[PBE0-D3(BJ) on r²SCAN+rVV10 geometries] ZrSiO₄ (amorphous), one H2 molecule, at one cell's bottleneck, in a ring of 3 Zr, 2 Si and 5 O atoms, centred 1.6 Å from the nearest atom of the undisturbed glass, closest contact H to O 1.98 Å (remark: not checked against measurements; a learned potential made the glass; bonds of the glass change): barrier to permeation (highest point of the easiest path through the glass, relative to the free gas) = 0.88 eV, barrier to diffusion (highest point of the easiest path through the glass, relative to the lowest site) = 1.04 eV
[rev-vdW-DF2 on r²SCAN+rVV10 geometries] ZnSnO₃ (amorphous), reaction Sn-O + HF → Sn-F + H-O of one molecule with one Sn-O bond, at one 2.08 Å bond picked as typical, with the attacked Sn bonded to 6 O, and the leaving O to 2 Zn and 2 Sn at angles of 100°, 102° and 129° to the bond (remark: the same calculation in r2SCAN+rVV10 missed its lab check on reaction energies; a learned potential made the glass; other bonds change too; the search is unsure in glasses with a metal; the molecule falls apart with no barrier; the attacked bond doesn't fully break; includes a lasting rearrangement of the glass): reaction energy (from the free gas and the empty glass, negative if favourable) = 0.00 eV
[HISS] HfO2 (Pca21), Sr on Hf's site, net spin 1 μB at charge +1 and 0 μB at charge 0 (remark: the same atoms are lower as another defect; such values missed their lab check): relaxation energy (charge +1, from the geometry of charge 0) = 1.38 eV, Huang Rhys factor (charge +1, from the geometry of charge 0) = 41, effective phonon energy (charge +1, along the +1/0 configuration coordinate) = 29 meV, relaxation energy (charge 0, from the geometry of charge +1) = 1.51 eV, Huang Rhys factor (charge 0, from the geometry of charge +1) = 44, effective phonon energy (charge 0, along the +1/0 configuration coordinate) = 30 meV
[r²SCAN+rVV10] a-C:H (36 at.% H, C₉₆H₅₄), reaction C=C + HBr → C(Br)-CH of one molecule with one C=C bond, at one 1.32 Å bond picked as typical, with the attacked C bonded to 3 C, and the double bond's other C to 3 C at angles of 116° and 126° to the bond, in the product (remark: the glass is a bond-switching model): distance from the attacked C to the double bond's other C = 1.52 Å, distance from the attacked C to the molecule's Br = 2.16 Å, distance from the molecule's Br to the transferred H = 2.25 Å, distance from the double bond's other C to the transferred H = 1.08 Å
[G0W0@ωB97X-D3(BJ)//ωB97X-D3(BJ)] gaseous SiMeEt, name: ethyl(methyl)silicon: binding energy of occupied level 1 (counted from the highest, with levels of like energy grouped) = 8.2 eV, binding energy of occupied level 2 (counted from the highest, with levels of like energy grouped) = 10.6 eV, binding energy of occupied level 3 (counted from the highest, with levels of like energy grouped) = 12.8 eV, binding energy of occupied level 4 (counted from the highest, with levels of like energy grouped) = 14.2 eV, binding energy of occupied level 5 (counted from the highest, with levels of like energy grouped) = 15.4 eV, binding energy of occupied level 6 (counted from the highest, with levels of like energy grouped) = 15.6 eV
[PBEsol on HSE06 geometries] 4H-carborundum, Mg_Si-Fᵢ, 4H polytype, charge +1, spin 1, on the quasi-cubic site of Si, about Cs symmetry, nucleus: Si with 4 C at 1.85 to 1.89 Å, 1.85 Å from the atom with the most spin, mean of 2 alike, the higher in isotropic coupling's size of 2 such: net spin on the atom (in its Voronoi cell) = 0.006 electrons
[PBEsol on HSE06 geometries] wurtzite aluminium nitride, Ca_Al-Ti_Al, charge +1, spin 1/2, about C1 symmetry, nucleus: Al with 4 N at 1.86 to 1.94 Å, 1.94 Å from the atom with the most spin: quadrupole coupling eQVzz/h of ²⁷Al = 8.10 MHz, net spin on the atom (in its Voronoi cell) = 0.002 electrons
[hybrid DFT (HSE06)] missing O atom near the interface of amorphous La₂O₃ with amorphous HfO₂, 3.2 Å into the amorphous HfO2 from interface 1, at a site bonded to 4 Hf (remark: one site in one model): net spin moment (charge state +1) = 1 μB, shortest distance across the vacancy, Hf-Hf (charge state +1) = 3.37 Å, largest Hirshfeld spin of one atom, on Hf (charge state +1) = 0.31 μB
[HSE06 on r²SCAN geometries] amorphous oxide with a metal composition of In:Ga:Zn = 2:1:3, Ga atom (bonded to 5 O; 3.99 Å from the defect) at an O vacancy holding one H (charge +1; as H on metal; the missing O was bonded to 1 Ga and 2 Zn; nearest metals Ga at 1.8 Å, Zn at 1.9 Å, Zn at 2.1 Å, Zn at 2.9 Å and Ga at 3.3 Å) (remark: such values missed their lab check; a learned potential made the glass): quadrupole coupling C_Q of ⁷¹Ga = 18.4 MHz
[DFT (PBEsol)] GaN(10-10) passivated with one NH₂ group on every outermost Ga and one H atom on every outermost N, band of the antisymmetric Ga-N stretch of NH bonded to three Ga (mixed with the Ga-N stretch of NH2 bonded to Ga; 11 modes per cell), 1.0 nm² cell (remark: not checked against measurements; less sure, as it couples to atoms that were held; rough, from few k-points): infrared intensity (per cell, summed over both in-plane directions) = 750 km/mol
[LAK on r²SCAN+rVV10 geometries] HfS₂, P-3m1 phase, with 2.08% of Hf replaced by Nb (3.1 × 10^20 cm^-3), bulk layered crystal, periodic array of neutral dopants, at the undoped r2SCAN+rVV10 lattice, site symmetry 2/m, no spin-orbit coupling (remark: not checked against measurements; another form is close in energy, and other methods may prefer it): magnetic moment per dopant = 1 μB, magnetic moment on Nb = 0.66 μB, magnetic moment on Nb's neighbors = 0.01 μB
[RPBE + defect scattering theory] ZrAl (Cmcm), O at a vacancy of Al near Al on Zr's site (remark: not checked against measurements; may depend on the cell's size): residual resistivity in the dilute limit (averaged over directions) = 80.9 μΩ cm per at.%
[PBE0-D3(BJ) on r²SCAN+rVV10 geometries] Si₂N₂O (amorphous), reaction Si-N + H2S → Si-SH + H-N of one molecule with one Si-N bond, at the bond with the lowest transition state found (remark: barely checked against measurements; a learned potential made the glass; probably about 0.2 eV too low, to judge by coupled cluster on molecules; the attacked bond doesn't fully break): activation barrier (from the molecule's lowest state beside the bond) = 0.89 eV
[harmonic transition-state theory on optB88-vdW//rev-vdW-DF2] SiH₂I₂* ⟶ SiHI₂* + H* on a 6.3 nm⁻² I-precovered, Si-terminated PtSi(011) surface (b < a < c), 1.58 nm² cell (remark: the same calculation in rev-vdW-DF2 missed its lab check on clean surfaces' barriers): log10 of the reaction probability per collision from the gas (300 °C, if the layer doesn't block it) = -17.7
[r²SCAN+rVV10] unsupported w-ZnO(0001) film (P6_3mc, 7 cation layers), 2×2 cell, with 2 × (OH⁻ added on the positive face and H⁺ added on the negative face), doped with 2 N for O and 1 O vacancy per 36 Å² cell, dopants in the outermost cation layer at the polarization's positive face (remark: not checked against measurements): mean number of cations bound to N = 4, mean bond length of N = 1.940 Å, mean Bader charge of N = -1.44 e, mean number of cations bound to NH2 = 2, mean bond length of NH2 = 2.04 Å, mean Bader charge of NH2 = -0.55 e
[rev-vdW-DF2//r²SCAN+rVV10] β-Si₃N₄(0001) slab covered with 6.0 F/nm² and 6.0 NH/nm², etch step (*N)2SiF2 + COF2(g) → (*N)SiF3 + *N(COF) (COF2 breaking the Si-N back bond; once the site has reacted with 1 HF; the site also has a dative bond to *NH2), 1.50 nm² cell (remark: r2SCAN+rVV10 missed its lab check on barriers): activation barrier (from the adsorbed state) = 1.31 eV, transition-state energy (relative to the separated reactants) = 1.09 eV, reverse barrier = 0.75 eV, overall barrier (largest rise from any state to a later one) = 1.31 eV
[HSE06 ΔSCF on r²SCAN geometries] bixbyite In2O3 (Ia-3), Mo on In's site next to Zn on In's site, charge +2, on the In site with 6 O at 2.13 to 2.23 Å, atom: Mo with 6 O at 1.81 to 2.18 Å, part of the defect (remark: such values missed their lab check, which had only other elements): core-level Mo 3d binding-energy shift (relative to Mo on In's site at charge +3) = -0.51 eV
[DLPNO-CCSD(T)/CBS//B3LYP-D4 plus ωB97M-V/SMD solvation] aq. reaction producing H₂O + Si(OH)₃(OSiH₂F) from H₂O₂ + Si(OH)₃(SiH₂F), undissociated molecules at 1 mol/L in pure water, no explicit solvent (remark: checked against only a few measurements): Gibbs energy of reaction at 25 °C = -593.9 kJ/mol
[r²SCAN on r²SCAN+rVV10 geometries] hydroxylated MgO(111) surface with 13.1 bridging OH groups per nm², N atom (bonded to 2 C and Hf) of intact adsorbed Hf(NMe2)4, coverage 1.09 per nm²: Bader charge of N (ground state) = -1.28 e, Bader charge of N (with the core hole, counting its charge) = -1.21 e, adsorbate's gain of Bader electrons with the core hole (which overstates the charge transfer) = 0.14
[LDA on r²SCAN+rVV10 geometries] shorted MIM structure with ZrN(001) plates and a (001)-oriented Pca2_1 Hf₀.₅Zr₀.₅O₂ insulator, 8 cation planes thick, ordered alloy, rock-salt ZrN strained to fit the film, abrupt single-domain model, polarization counted from cubic fluorite (remark: the same calculation in r2SCAN+rVV10 missed its lab check; includes any change in the interface's bonding): change in the electron barrier on polarization switching (pointing away from the electrode minus toward it) = 0.03 eV
[DFT (r2SCAN)] amorphous oxide with a metal composition of In:Ga:Zn = 5:1:6, O atom (bonded to 4 Zn at 1.90 to 2.07 Å), defect-free, quenched sample 6 (remark: such values missed their lab check; a learned potential made the glass): quadrupole coupling C_Q of ¹⁷O = -2.14 MHz, field-gradient asymmetry η = 0.48
[hybrid DFT (HSE06)] near-interface C interstitial in nitrided SiO₂/4H-SiC on the polar faces, 5.5 Å into the amorphous SiO2 from interface 1, the Si face, (0001), of 4H-SiC against nitrided SiO2, bonded to 1 O + 1 Si at charge +2, bonded to 1 O + 2 Si at charge -1 (remark: one site in one model; includes a wider rearrangement of the stack; this method missed its lab check): effective correlation energy U (charge +1) = -0.73 eV
[ωB97M-V//ωB97X-D3(BJ)] the gas-phase insertion RhH(CO)4 + GeH2 → Rh(GeH3)(CO)4 (remark: this method missed its lab check on activation energies; a lower saddle may exist): activation enthalpy at 298 K (from separated reactants, singlet path) = -18.2 kJ/mol
[r²SCAN+rVV10] (101) surface of α-cristobalite SiO₂ with 4.9 Q³ silanols/nm², band of the Mo-O stretch of O bonded to Mo and Si (mixed with the Si-O stretch of O bonded to Mo and Si; one mode per cell) at the reacting site after the step O-MoCl4* + AlMe3 → O-MoMeCl3* + AlMe2Cl (earlier: MoCl5 binds at O-H and loses Cl as HCl), 1.6 nm² cell (remark: not checked against measurements; the product may have lower forms): infrared intensity (per cell, field normal to the surface) = 400 km/mol